We ran TASK on rhombohedral BrCl$_2$K (No. 166) and found that its average electron effective mass is 2.37 m0.
When rhombohedral Hg$_3$STe$_3$Zn (No. 160) (biaxially strained by +1.2% in the (11$\bar{2}$0) plane) is calculated with HSE, the theoretical E$_g$ is 0.4 eV.
We ran r²SCAN on orthorhombic Al$_5$Ta$_3$ (No. 47) and found that its mass density is 8.734 g/cm3, its average nearest-neighbor distance ⟨d$_{NN}$⟩ is 2.758 Å, its a is 3.855 Å, its b is 4.052 Å, its cell length c is 8.248 Å and its ⟨d⟩ from the Ta site to its 12 NNs is 2.846 Å.
When orthorhombic Se$_2$TeZn$_3$ (No. 44) is calculated with r²SCAN, the hole eff. mass (directional harmonic avg.) is 0.269 m0.
We ran HSE on rhombohedral Ba$_3$O$_3$Sr (No. 160) and found that its formation energy is -2.1 eV atom⁻¹.
When orthorhombic CsHO (No. 36) (biaxially strained by -1.5% in the (001) plane) is calculated with r²SCAN+D3(BJ), the atomic volume is 18 Å³/atom.
When monoclinic Ca$_2$Ga$_4$SSe$_7$ (No. 6) is calculated with DD-PBE0, the theoretical E$_g$ is 2.9 eV.
We ran HSE on orthorhombic AuBa$_2$Mg (No. 38) and found that its formation energy is -0.4 eV atom⁻¹.
When tetragonal Ag$_2$Si (No. 129) is calculated with HSE, the formation energy is 0.3 eV atom⁻¹.
When Cd2HgZnS4 (R3m) is calculated with Stillinger-Weber (force field), the atomic volume is 23 Å³/atom.
When cubic BaINaO$_6$Sr (No. 216) is calculated with r²SCANh+SOC, the atomic volume is 14 Å³/atom.
We ran HSE on orthorhombic Al$_3$CuNi$_2$ (No. 65) and found that its DOS near E$_F$ (about ±0.2 eV) is 0.209 states/eV per atom, its arithmetic mean of the Voigt and Reuss shear moduli is 75.71 GPa, its E$_{Hill}$ is 195.2 GPa, its VRH Poisson's ratio is 0.289, its longitudinal wave velocity of the polycrystalline aggregate is 6.549 km s⁻¹ and its v$_t$ (polycrystal) is 3.568 km s⁻¹.